At the r2SCAN+rVV10 level, the (0001) surface plane of Ga2O3 in P-3m1 (remark: the crystal distorts in a learned potential) shows a semilocal ionisation energy of 8.78 eV and a semilocal electron affinity of 7.83 eV. Experimentally, Ga2O3 (β) has an electron affinity of 4 eV (bulk). According to r2SCAN, the (001) surface of K2Ba3Hf2O5ClF5 in P4/nmm (against: CdTe) has a semilocal ionisation energy of 5.12 eV and a semilocal electron affinity of 1.03 eV. According to r2SCAN, the (21-30) surface plane of La3WO6(BO3) in P63 has a semilocal ionisation energy of 6.58 eV and a semilocal electron affinity of 2.80 eV. At the r2SCAN+U level, the (010) surface plane of CaLaNiTaO6 in Pc (against: GaAs) (remark: about 0.4 eV more on a face of like energy) shows a semilocal ionisation energy of 6.41 eV and a semilocal electron affinity of 2.35 eV. At the r2SCAN+rVV10 level, the (001) surface plane of CrSn2O4(PO4)2 in P21/c shows a semilocal ionisation energy of 9.16 eV and a semilocal electron affinity of 6.73 eV. According to r2SCAN+rVV10, the (001) surface plane of LiIn2AsTe2 in P-4m2 (against: TiO2) has a semilocal ionisation energy of 4.38 eV and a semilocal electron affinity of 3.43 eV. According to r2SCAN+rVV10, the (110) surface plane of ZrPtSn in F-43m (atoms: as cut, against: TiO2) has a semilocal ionisation energy of 4.79 eV and a semilocal electron affinity of 3.67 eV. At the r2SCAN+rVV10 level, the (10-11) surface plane of PbSi2O6 in P-31m (remark: about 0.8 eV less on a face of like energy) shows a semilocal ionisation energy of 8.23 eV and a semilocal electron affinity of 6.59 eV. At the r2SCAN+rVV10 level, the (100) surface plane of Cs2LuMg2ScSe6 in P21/c shows a semilocal ionisation energy of 3.36 eV and a semilocal electron affinity of 1.00 eV. At the r2SCAN+rVV10 level, the (11-20) surface of HgZn6O7 in P63 shows a semilocal ionisation energy of 6.11 eV and a semilocal electron affinity of 5.65 eV. According to r2SCAN+rVV10, the (001) surface plane of Sr4YAlO6Cl2 in Pmma has a semilocal ionisation energy of 5.96 eV and a semilocal electron affinity of 1.65 eV. According to r2SCAN+rVV10, the (100) surface plane of ZnPd(BO3)2 in P21/c has a semilocal ionisation energy of 7.64 eV and a semilocal electron affinity of 6.58 eV. At the r2SCAN+rVV10 level, the (001) surface plane of Cs2WS4 in Pnma (against: water) shows a semilocal ionisation energy of 5.20 eV and a semilocal electron affinity of 2.78 eV. At the r2SCAN+rVV10 level, the (001) surface plane of BaMo2O5F4 in P21 shows a semilocal ionisation energy of 8.49 eV and a semilocal electron affinity of 6.22 eV. At the r2SCAN+rVV10 level, the (110) surface of Tl3SbTeS2 in Cm shows a semilocal ionisation energy of 4.43 eV and a semilocal electron affinity of 3.57 eV. At the r2SCAN+rVV10 level, the (001) surface of CsLiBa2Th4N3F13 in Cmmm shows a semilocal ionisation energy of 1.58 eV and a semilocal electron affinity of -1.51 eV. At the r2SCAN level, the (-211) surface plane of PbNd6O4(PO4)4 in P-1 (against: InP) (remark: 4f levels left out) shows a semilocal ionisation energy of 6.66 eV. At the r2SCAN+rVV10 level, the (100) surface plane of Li2Si4O9 in Pmc21 shows a semilocal ionisation energy of 6.97 eV and a semilocal electron affinity of 1.02 eV. At the r2SCAN+rVV10 level, the (001) surface plane of Cs2KNa4SbTe2 in I4/mmm shows a semilocal ionisation energy of 1.87 eV and a semilocal electron affinity of 0.15 eV. According to r2SCAN+rVV10, the (0001) surface plane of InS in P-6m2 has a semilocal ionisation energy of 5.98 eV and a semilocal electron affinity of 4.90 eV. According to r2SCAN+rVV10, the (102) surface plane of SrSnF6 in P42/m (against: CdTe) has a semilocal ionisation energy of 9.91 eV and a semilocal electron affinity of 3.98 eV. At the r2SCAN level, the (21-34) surface plane of La3ScO6 in R-3 shows a semilocal ionisation energy of 4.73 eV and a semilocal electron affinity of 0.22 eV. According to r2SCAN+rVV10, the (011) surface plane of GaSbO4 in P21/c has a semilocal ionisation energy of 8.21 eV and a semilocal electron affinity of 6.19 eV. At the r2SCAN+rVV10 level, the (100) surface plane of Ac4Si2PO8Cl in P21/m shows a semilocal ionisation energy of 3.96 eV and a semilocal electron affinity of 1.30 eV. At the r2SCAN+rVV10 level, the (401) surface plane of Ra2Ba2O(O2)3 in Pmma shows a semilocal ionisation energy of 3.54 eV and a semilocal electron affinity of 0.56 eV. According to r2SCAN+rVV10, the (001) surface plane of KBaTeF in P4/nmm has a semilocal ionisation energy of 3.05 eV and a semilocal electron affinity of 0.64 eV. According to r2SCAN+rVV10, the (010) surface of GaVI3 in Cmcm (against: Si) has a semilocal ionisation energy of 4.72 eV and a semilocal electron affinity of 3.26 eV. According to r2SCAN+rVV10, the (001) surface of Rb3Li2SiAs3 in C2/m has a semilocal ionisation energy of 1.64 eV and a semilocal electron affinity of 0.01 eV. At the r2SCAN+rVV10 level, the (001) surface of Cs4Li3MgBiTe3 in C2/m shows a semilocal ionisation energy of 1.89 eV and a semilocal electron affinity of 0.25 eV. At the r2SCAN level, the (11-1) surface plane of LaYO2(O2) in P21/m shows a semilocal ionisation energy of 5.67 eV and a semilocal electron affinity of 1.66 eV. According to r2SCAN+rVV10, the (001) surface plane of Ba2ZrSe4 in I4/mmm (against: TiO2) has a semilocal ionisation energy of 4.55 eV and a semilocal electron affinity of 4.02 eV. According to r2SCAN+rVV10, the (0001) surface plane of TlIn2Ga2O6(AsO4) in R-3 has a semilocal ionisation energy of 10.44 eV and a semilocal electron affinity of 8.83 eV.